First-principles data

Bi₂Hf₄KNaO₁₂ in Pmm2, orthorhombic
functional: PBEsol
remark: doubtful: the cell and its end members may not have kept one structure
energy of mixing from KBiHf2O6 and NaBiHf2O6 in the Amm2 structure: 0.302 meV/atom